Simulation summary

compound	symmetry	case	functional	result	observed
Ba4O5Sr	I4/m, tetragonal	-	HSE06	calculated bandgap energy 3.49 eV	-
InMgS2	Fd-3m, cubic	-	r2SCAN	compression modulus 70 GPa	-
B2MgSi2	P-3m1, trigonal	-	r2SCAN+rVV10	compression modulus 128 GPa	-
AsI2SbZn4	I-42m, tetragonal	temperature: 300	Boltzmann equation in r2SCAN+rVV10	BTE-calculated mean phonon thermal conductivity κph at 300 K using the r²SCAN functional 1.94 W m⁻¹ K⁻¹; lattice thermal conductivity along the least conductive direction at 300 K (BTE, r2SCAN) 1.29 W m⁻¹ K⁻¹; max/min LTC anisotropy at 300 K (DFT-r2SCAN + BTE) 1.76; average relative linewidth ⟨Γ/ω⟩ at 300 K from the r2SCAN phonon Boltzmann equation 4.24 %; wave-like tunneling fraction of the lattice thermal conductivity at 300 K from the Boltzmann transport equation with r2SCAN 7.21 %	-
BaBe8As2P4	Immm	temperature: 300	HSE06	lattice thermal cond. κ_latt ∥ c (T = 300 K, HSE06, Boltzmann eq.) 2.21 W m⁻¹ K⁻¹	-
stishovite (silicon(IV) oxide)	P4_2/mnm, tetragonal	(2 1 0) surface plane	r2SCAN	surface energy σ 1.68 J m⁻²	SiO2 (phase not stated): mean surface energy 0.287 J/m² (surface free energy in vacuo)
Al3As3CdSe	R3m, rhombohedral	-	an optimally tuned hybrid (PBE-based)	tuned short-range Fock exchange fraction α 30.0 %; WF spread Ω for the orbital used to tune the hybrid 3.23 Å²	-
CuFe2P2N5	Cmc21	-	HSE06	calculated bandgap energy 3.12 eV	-
Ca2Cl2Te4Y3	P-3m1, trigonal	-	r2SCAN+rVV10	E_form -1.94 eV atom⁻¹	-
Bi2CaNa4	P2_1/m, monoclinic	-	an independent-particle absorption spectrum (r2SCAN, shifted to HSE06+D3's gap)	calculated absorption onset offset E_onset − Eg 0.18 eV	-
rocksalt columbium carbide	-	-	r2SCAN	E_form -0.64 eV atom⁻¹	formation enthalpy -140.7 kJ/mol (298 K)
O4RuW	I4_1md, tetragonal	-	a learned potential, on a structure that the potential relaxed and DFT didn't	volume after relaxation with a machine-learning interatomic potential instead of DFT 10.79 Å3/atom; MLIP formation energy (MLIP-relaxed structure, no DFT relaxation) -1.700 eV atom⁻¹; machine-learned force field energy above the hull of competing phases (MLFF-optimised geometry, not optimised by DFT) 46 meV per atom	-